HSEsol gives a two-dimensional crystal of ordered ZrSeTe₀.₇₅S₀.₂₅ (remark: doubtful: it includes the strain energy of another functional's geometry) an energy of mixing from ZrSeTe and ZrSeS as such sheets of 0.685 meV/atom.